BaCrP₂O₇ (space group P1̄, #2)
functional: r2SCAN+U
rms displacement along one axis at 298 K (Ba): 0.097 Å
rms displacement along one axis at 298 K (Cr): 0.095 Å
rms displacement along one axis at 298 K (P): 0.083 Å
rms displacement along one axis at 298 K (O): 0.107 Å

LaYO2Te (space group I4mm)
functional: r²SCAN
rms displacement along one axis at 298 K (La): 0.076 Å
rms displacement along one axis at 298 K (Y): 0.079 Å
rms displacement along one axis at 298 K (O): 0.084 Å
rms displacement along one axis at 298 K (Te): 0.106 Å

clathrate-I Ba₄Au₃Si₂₀
functional: r²SCAN
rms displacement along one axis at 298 K (Ba): 0.117 Å
rms displacement along one axis at 298 K (Au): 0.082 Å
rms displacement along one axis at 298 K (Si): 0.082 Å

BaInAlTe₄ (space group P4/nbm, #125)
functional: r2SCAN+rVV10
rms displacement along one axis at 298 K (Ba): 0.136 Å
rms displacement along one axis at 298 K (In): 0.129 Å
rms displacement along one axis at 298 K (Al): 0.122 Å
rms displacement along one axis at 298 K (Te): 0.125 Å

holmium pentaphosphide (HoP₅) (space group P2₁/m, #11)
functional: r²SCAN
rms displacement along one axis at 298 K (Ho): 0.078 Å
rms displacement along one axis at 298 K (P): 0.083 Å

gallium tantalate (GaTaO₄) (space group Pna2₁, #33)
functional: r²SCAN
rms displacement along one axis at 298 K (Ga): 0.067 Å
rms displacement along one axis at 298 K (Ta): 0.058 Å
rms displacement along one axis at 298 K (O): 0.071 Å

CsRb₃Mg₂Pb₂ (space group Pm, #6)
functional: r²SCAN
rms displacement along one axis at 298 K (Cs): 0.213 Å
rms displacement along one axis at 298 K (Rb): 0.226 Å
rms displacement along one axis at 298 K (Mg): 0.188 Å
rms displacement along one axis at 298 K (Pb): 0.191 Å

Sr₂Si₅N₈ (space group Pmn2₁, #31)
functional: r²SCAN
rms displacement along one axis at 298 K (Sr): 0.087 Å
rms displacement along one axis at 298 K (Si): 0.055 Å
rms displacement along one axis at 298 K (N): 0.079 Å